DFT results

the (101) defect chalcopyrite Ga2CdTe4 surface (alternative slab cut) was studied in r2SCAN+rVV10 (remark: may be polar), where its surface energy σ equals 0.54 J/m^2. Within r2SCAN, at 300 K with vibrations, barium lanthanum aluminum oxide (BaLaAlO4) (P212121, No. 19) is found to have a V(300 K) from r2SCAN with phonon contributions of 15.14 Å³/atom. A (100) slab of yttrium gold antimonide (Y3Au3Sb4) (I-43d, No. 220) was studied in r²SCAN, where its surface energy σ equals 1.04 J/m^2. Within an optimally tuned hybrid (PBE-based, with a spin-orbit correction), bismuth iridium selenide (BiIrSe) (P213, No. 198) is found to have a theoretical lowest direct band gap minus fundamental band gap from the optimally tuned hybrid of 0.40 eV. Within r2SCAN+rVV10, a (10-14) slab of bismuth indium sulfide (BiInS2) (R-3m, No. 166) (remark: perhaps lowered by a distortion) is found to have a surface energy σ of 0.35 J/m^2. the (001) Er2O2Te surface (I4/mmm, No. 139) was studied in r²SCAN (remark: 4f levels left out), where its valence band maximum below the vacuum level equals 6.10 eV. Within r2SCANh, sodium gold oxide (NaAu3O4) (Pm-3n, No. 223) is found to have a net magnetization of 0.00 μ_B/atom. Ti3SiN2 (P63/mmc) was studied in r²SCAN, where its width of the photon-energy range with indefinite permittivity equals 0.00 eV, its chroma in the L*a*b* color space equals 9, its L* equals 83.1, its CIELAB a* equals 1, its CIE 1976 colour parameter b* equals 8 and its smallest principal value of ħω_p equals 3.03 eV. shandite In2Co3S2 was studied in r²SCAN, where its maximum on-site magnetic moment equals 0.96 μ_B, its magnetization equals 0.00 T, its unsigned degree of spin polarisation at EF equals 0.00 % and its min(E_non-FM) − EFM equals -8 meV per magnetic atom. Within phonons at Γ and the response to a field (r2SCAN+rVV10), magnesium cadmium selenide (Mg2CdSe3) (Cc, No. 9) is found to have a relative permittivity εr (static, AMSET input) of 7.5 and an effective energy of the polar optical phonons of 32 meV. Cs5Te3 (I4/m) was studied in r2SCAN, without spin-orbit coupling, at 300 K, where its conduction-band density of states effective mass equals 3.51 m0 and its hole density-of-states effective mass equals 12.47 m0. scandium gallium oxide (Sc4Ga2O) (I4/mmm, No. 139) was studied in r²SCAN, where its width of the photon-energy range with indefinite permittivity equals 0.00 eV, its chroma in the L*a*b* color space equals 4, its L* equals 75, its CIELAB a* equals 2, its CIE 1976 colour parameter b* equals 3 and its smallest principal value of ħω_p equals 1.45 eV.